Simulation summary

[r²SCAN] monoclinic V3Ni4P4 (space group Pm): partial DOS of V 3d states at EF per eV and V atom = 0.78, partial DOS of Ni 3d states at EF per eV and Ni atom = 0.21, partial DOS of P 3p states at EF per eV and P atom = 0.071
[r²SCAN] orthorhombic Sr3As4S9 (space group Pna21): mh* along c = 4.1 m₀, effective mass of holes in the a direction = 12 m₀, effective hole mass parallel to b = 35 m₀
[r²SCAN] monoclinic Ca2Ir2Ga3Sn (space group Cm): calculated VBM–CBM gap = 0.00 eV
[r²SCAN] tetragonal Pd5In2Sn (space group I4/mmm): calculated VBM–CBM gap = 0.00 eV
[r²SCAN] rhombohedral V11W2 (space group R-3m): magnetic moment per atom = 0.00 μB per atom
[r²SCAN] tetragonal Fe3Rh4 (space group I4/mmm): average Bader volume of Fe = 10.5 Å³, average Bader volume of Rh = 15.7 Å³
[r2SCAN+rVV10] Na4YNp3Se8 (space group R-3m): absolute difference between majority- and minority-spin VBM energies = 1.69 eV, spin splitting between the conduction band edges = 0.42 eV
[r²SCAN] orthorhombic Y2Pd3Sn5 (space group Cmc21): average Bader volume of Y = 16.6 Å³, average Bader volume of Pd = 22.2 Å³, average Bader volume of Sn = 23.9 Å³